Computed values

## CH4 adsorbed on bare CoSi2(111), ending in a Si-Co-Si trilayer, coverage 0.91 per nm², intact
vdW-DF2 results
remark: not checked against measurements
adsorption energy (negative if bound): -0.13 eV

## MeOH adsorbed on Si0.5Ge0.5(100)-(2×1), with one H on each dimer atom, undissociated, 0.82 molecules/nm²
RPA@PBEsol//r2SCAN+rVV10 results
remark: not checked against measurements; one random arrangement of the alloy
adsorption energy (negative if bound): -0.22 eV

## Hf[N(CH3)2]4 on pristine Pt(111), undissociated, 0.94 molecules/nm²
r2SCAN+rVV10 results
remark: this method missed its lab check
adsorption energy (negative if bound): -4.27 eV

## Ti(OiPr)4 adsorbed on Ge(100)-(2×1), with one H on each dimer atom, undissociated, 0.39 molecules/nm²
HSE06-D3//r2SCAN+rVV10 results
remark: not checked against measurements
adsorption energy (negative if bound): -0.93 eV

## tricarbonyl(1,3-cyclohexadiene)ruthenium adsorbed on β-Si3N4(0001) with 6.0 NH2 and 6.0 NH per nm², undissociated, 0.67 molecules/nm²
RPBE-D3//r2SCAN+rVV10 results
remark: not checked against measurements
adsorption energy (negative if bound): -0.63 eV

## adsorbed GaCl3 on bare amorphous InGaZnO4, undissociated, 0.86 molecules/nm²
HSE06-D3//r2SCAN+rVV10 results
remark: not checked against measurements; partly dissociated, with a bond stretched by over 18%; one small patch, and a learned potential made the glass; counts from the monomer, though the vapour can be largely dimers
adsorption energy (negative if bound): -3.20 eV

## MoOCl4 over Ir(111) partly covered by a (2×2) O adlayer of one-quarter monolayer in fcc threefold hollows, undissociated, 0.98 molecules/nm²
rev-vdW-DF2 results
remark: not checked against measurements; at best metastable, as a reacted form is lower in r2SCAN+rVV10
adsorption energy (negative if bound): -1.82 eV

## Ni(111) with adsorbed H2O2
RPBE//rev-vdW-DF2 results
remark: the same calculation in rev-vdW-DF2 missed its lab check
adsorption energy (negative if bound): -0.04 eV
formation energy (against H2O(g) and H2(g)): 3.45 eV

## Mo(110) with adsorbed CH3CCH
RPBE//rev-vdW-DF2 results
remark: the same calculation in rev-vdW-DF2 missed its lab check
adsorption energy (negative if bound): -3.09 eV
formation energy (against CH4(g) and H2(g)): 1.87 eV

## Al(CH3CH(CH2)CH3)2(acetylacetonate) adsorbed on RhAl(110) with mixed Al–Rh termination, acac: acetylacetonate
rev-vdW-DF2 results
remark: this method missed its lab check
adsorption energy (negative if bound): -1.79 eV
formation energy (against Al(s), CH4(g), H2O(g) and H2(g)): 6.75 eV

## Hf(OMe)4 adsorbed on amorphous HfO2 with 6.7 OH per nm², coverage 0.84 per nm², intact
RPBE-D3//r2SCAN+rVV10 results
remark: not checked against measurements; one small patch, and a learned potential made the glass; counts from the monomer, though the vapour can be largely dimers
adsorption energy (negative if bound): -2.19 eV

## H2 on free-standing single-layer h-BN, undissociated, 0.74 molecules/nm²
HSE06-D3//r2SCAN+rVV10 results
remark: not checked against measurements
adsorption energy (negative if bound): -0.06 eV